First-principles data

crystal	system	functional	remark	result
m-hafnium(IV) oxide	point defect Br_O, O site in a shell of 3 Hf, mean radius 2.08 Å, charge states +5 and +4 with net moments of 0 μB and 1 μB respectively	r2SCAN meta-GGA	it has rearranged away from the named sites; one charge is never the lowest (negative U); an unsure charge correction; one charge would lose its carrier to a band; such values missed their lab check	effective phonon energy (charge +5, along the +5/+4 configuration coordinate) 45 meV; relaxation energy (charge +4, from the geometry of charge +5) 1.96 eV; Huang Rhys factor (charge +4, from the geometry of charge +5) 71; effective phonon energy (charge +4, along the +5/+4 configuration coordinate) 25 meV; emission width at 0 K (electron capture at charge +5) 0.69 eV
cleavage of the Si–Sn bond by HF in water for the SiF₃-SnH₃ cluster model of SiGeSn	3 extra explicit H2O, [etchant] = 1 M, associative alternative to the lowest pathway found	ωB97M-V/C-PCM//B3LYP-D4	this method missed its lab check	Gibbs energy barrier at 25 °C (largest rise from the reactants or any minimum reached first) 73.8 kJ/mol
gaseous TeCl(SH)⁻	doublet, anion of: chloro(sulfanyl)tellurium	ωB97X-D3(BJ)	-	harmonic wavenumber (mode 1 of 6 in ascending order) 46 cm-1; harmonic wavenumber (mode 2 of 6 in ascending order) 184 cm-1; harmonic wavenumber (mode 3 of 6 in ascending order) 212 cm-1; harmonic wavenumber (mode 4 of 6 in ascending order) 296 cm-1; harmonic wavenumber (mode 5 of 6 in ascending order) 659 cm-1; harmonic wavenumber (mode 6 of 6 in ascending order) 2737 cm-1
H atom transfer from adsorbed CHOH to the Si-terminated C54-TiSi₂(111) surface, leaving HCO*	-	optB88-vdW//rev-vdW-DF2	the same calculation in rev-vdW-DF2 missed its lab check	activation barrier from the adsorbed reactant 0.54 eV
a-InZnO (In:Zn = 2:1)	O atom (bonded to 3 In and 2 Zn; 3.88 Å from the defect) at interstitial H (charge -1; as a hydroxyl; nearest metals In at 2.5 Å, In at 2.8 Å, In at 2.8 Å, In at 3.1 Å and In at 3.4 Å)	r2SCAN meta-GGA	such values missed their lab check; a learned potential made the glass; metals trap two of the electrons, and in HSE06 such forms are almost never as stable as charge +1; includes a lasting rearrangement of the glass	quadrupole coupling C_Q of ¹⁷O -0.71 MHz; field-gradient asymmetry η 0.70
α-cristobalite SiO₂(101) slab with single (Q3) silanols at a coverage of 4.9 nm⁻²	C atom (in C12H16HfN; bonded to H, 2 C and Hf; one of 8 alike) of the adsorbed product of the step O-Hf(MeCp)2(OMe)* + NH3 → O-Hf(MeCp)2(NH2)* + MeOH (earlier: Hf(MeCp)2Me(OMe) binds at O-H and loses Me as CH4), adsorption density 0.61 nm⁻²	r2SCAN+rVV10	the product may have lower forms	bond length C-H 1.08 Å; bond length C-C 1.42 Å; bond length C-Hf 2.53 Å; height above the adsorbate-free surface's top heavy atom 4.1 Å
gas-phase dissociative ionization e⁻ + CoCp(PH3) → CoCp⁺ + PH3 + 2 e⁻	-	r2SCAN-D4//ωB97X-D3(BJ)	not checked against measurements	thermochemical threshold energy at 0 K 8.62 eV
near-interface C dangling bond (top-layer C_Si, three C–C back bonds) in model 4 of polar-face 4H-SiC/SiO₂	0.9 Å into the 4H-SiC from interface 1, the Si face, (0001), of 4H-SiC against SiO2, total charge +1, reaction: C-H + H on an anion → bare C + H2	HISS	one path at one site in one model; the reactants have a lower arrangement; the same calculation in HSE06 missed its lab check	energy of the initial state relative to the neutral dangling bond alone, H2 in the gas and a hole at the valence edge of 4H-SiC -2.75 eV
amorphous In-Ga-Zn oxide (In:Ga:Zn = 3:1:2)	O atom (bonded to 1 In, 1 Ga and 1 Zn; 2.91 Å from the defect) at an O vacancy holding one H (charge -1; as H on metal; the missing O was bonded to 2 In, 1 Ga and 1 Zn; nearest metals Ga at 1.9 Å, Zn at 1.9 Å, In at 2.1 Å, In at 2.3 Å and In at 3.7 Å)	LAK on r2SCAN geometries	such values missed their lab check; a learned potential made the glass; metals trap two of the electrons, and in HSE06 such forms are almost never as stable as charge +1	quadrupole coupling C_Q of ¹⁷O 4.28 MHz
Si0.5Ge0.5(100)-(2×1), with one H on each dimer atom, after replacing 4.9 H per nm² by F	removal of one surface atom as SiF3(g), 1.23 nm² cell	r2SCAN+rVV10	not checked against measurements; a rebuilt layer, which a real surface needn't reach; an upper bound; one random arrangement of the alloy	removal energy (at the easiest site found, with any ligands taken from the surface) 3.02 eV
O-covered Cu(111) at a coverage of 27.3 O atoms/nm², starting from the clean surface	removal of one surface atom as Cu(g), surface unit cell of 0.66 nm²	rev-vdW-DF2//r2SCAN+rVV10	not checked against measurements; a rebuilt layer, which a real surface needn't reach; an upper bound; its electronic state is in doubt	removal energy (at the easiest site found, with any ligands taken from the surface) 3.99 eV
BPSG (Si₂₈B₆P₄O₇₅ model, Si:B:P = 14:3:2)	one CH4 molecule, site of lowest insertion energy in one supercell, nearest atom of the unperturbed glass 2.91 Å from its center, tightest contact H–O 2.40 Å, thermal motion neglected	r2SCAN+rVV10	the glass is a bond-switching model	harmonic wavenumber of the guest with the glass held still (highest mode) 3170 cm-1; harmonic wavenumber of the guest with the glass held still (2nd highest mode) 3140 cm-1; harmonic wavenumber of the guest with the glass held still (3rd highest mode) 3120 cm-1; harmonic wavenumber of the guest with the glass held still (4th highest mode) 3010 cm-1; harmonic wavenumber of the guest with the glass held still (5th highest mode) 1550 cm-1; harmonic wavenumber of the guest with the glass held still (6th highest mode) 1540 cm-1
*Mo(HBr)(NH)Br₂ → *Mo(NH)Br₂ + *HBr on β-Mo₂N(001) (Mo/N-terminated)	-	harmonic transition-state theory on optB88-vdW//rev-vdW-DF2	the same calculation in rev-vdW-DF2 missed its lab check on barriers; the saddle has no imaginary mode on a rigid slab	log10 of the forward rate constant in s⁻¹ (200 °C) 10.8; log10 of the forward rate constant in s⁻¹ (300 °C) 11.1; log10 of the forward rate constant in s⁻¹ (400 °C) 11.3; log10 of the backward rate constant in s⁻¹ (300 °C, per site at unit coverages) 9.9
the aqueous cleavage of the Ga-As bond of GaCl2(H2O)-AsH2 (a cluster model of GaAs) by HCl	3 further explicit waters, etchant at 1 mol/L, its parts already together, an alternative to the lowest path found, a path on which the metal first binds the new group	r2SCAN-D4/SMD//B3LYP-D4	this method missed its lab check; the vibrations don't confirm a saddle; the metal has fewer neighbors than in many solids, so may react far more easily than its film; the metal may hold too few waters; ωB97M-V's barriers on metals are below measured ones	Gibbs energy barrier at 25 °C (largest rise from the reactants or any minimum reached first) 29.6 kJ/mol
wurtzite-type CoO(0001) surface with a bridging OH coverage of 5.7 nm⁻² (model of the native oxide of Co)	reaction [C5H7O2]* + HfCl4 → Cl* + [C5H7O2]HfCl3* at a full inhibitor layer of acetylacetone (enol) (bound by Hacac + OH* → C5H7O2* + H2O; 2.8 per nm²), cell footprint 1.40 nm², gas pressure set to 10 Pa	transition-state theory on optB88-vdW//r2SCAN+rVV10	not checked against measurements; from a constrained structure, not a true saddle; other bonds change too; this method nearly closes the oxide's gap; with estimated vibrations	log10 of the reverse rate constant in s⁻¹ (250 °C) 1.3
an isolated pair of neutral Ga and Rb atoms	lowest electronic state found, relative to the separate atoms	scalar-relativistic ωB97M-V	not checked against measurements	interaction energy (1.2 Å apart) 61.54 eV; interaction energy (1.3 Å apart) 42.23 eV; interaction energy (1.4 Å apart) 29.25 eV; interaction energy (1.5 Å apart) 20.46 eV; interaction energy (1.6 Å apart) 14.47 eV; interaction energy (1.8 Å apart) 7.418 eV